| crystal | symmetry | case | method | electron work function [eV] |
|---|---|---|---|---|
| Ir2Sb5As | C2/m, #12 | (100) slab | r2SCAN | 4.7 |
| KCu4Te2S | P4/mmm, #123 | (102) slab | PBEsol | 4.5 |
| RuRh3 | R-3m, #166 | (10-11) slab | PBEsol | 5.0 |
| LaFe6Pt2InSb24 | R-3, #148 | (3-1-24) slab, non-spin-polarized | r2SCAN | 4.2 |